1. BaRh2Ge2 [I4/mmm, #139]: PBEsol V/N 20.4 Å³/atom
2. Cu2CrSe4 [Ama2, #40]: SevenNet-0 (machine-learned potential) (remark: doubtful: it includes the strain energy of another functional's geometry) energy relative to the I-42m ordering 98.73 meV per atom
3. Pt10PbGe [Pmmm, #47]: PET-MAD-S 1.6 (machine-learned potential) ΔHf -0.10 eV per atom
4. LaBi2 [Pnma]: SevenNet-l3i5 (machine-learned potential) elastic Debye temperature θD 124.2 K
5. Cu4Sn2Te5S [Cm, #8]: MACE-MPA-0 (machine-learned potential) V/N 28.0 Å³/atom
6. Lu2RuIr [Fm-3m], on the lattice of Sc2RuIr: MACE-MPA-0 (machine-learned potential) polycrystalline longitudinal sound velocity 4.685 km/s, polycrystalline transverse sound velocity 2.440 km/s, elastic Debye temperature θD 318.6 K
7. Zn5CdGeO8 [Immm, #71]: ωB97X optical absorption threshold at 10 per micron 9.004 eV, R(589 nm) 6.870 %, 589 nm refractive index 1.710, absorption index k at 589 nm 0.000, 193 nm refractive index 1.834, absorption index k at 193 nm 0.000
8. TaSi2 [C2/m], -3% uniaxial strain along [001], other dimensions held: PBEsol electronic density of states near the Fermi level (within about 0.2 eV) 0.543 states/eV per atom, E_strained − E_unstrained 12.49 meV per atom, tension-positive uniaxial stress -8.488 GPa